First-principles data

N2H4* dissociation to NH2NH* + H* on PF3/Rh(111) with 3.0 PF3 species/nm², periodic surface cell of 1.01 square nanometres; optB88-vdW//rev-vdW-DF2 (remark: the same calculation in rev-vdW-DF2 missed its lab check on clean surfaces' barriers; any barrier to entering the layer is left out); energy of the transition state relative to the gas-phase reactant -0.82 eV
NH3* → NH2* + H* step on the (10-15) facet of Ru precovered with 0.6 p-cymene per nm², 1.69 nm² cell, cymene: p-cymene; RPBE//rev-vdW-DF2 (remark: the barrier may be too high, as the path starts above the reactants' lowest state; the search may have missed a lower arrangement of the layer; any barrier to entering the layer is left out); energy of the transition state relative to the gas-phase reactant 0.23 eV
dissociation CH3OH* → CH3O* + H* on the Mo(110) surface precovered with 1.1 toluene molecules per nm², surface cell area 1.75 nm²; r2SCAN+rVV10//rev-vdW-DF2 (remark: the same calculation in rev-vdW-DF2 missed its lab check on clean surfaces' barriers; any barrier to entering the layer is left out); energy of the transition state relative to the gas-phase reactant -0.61 eV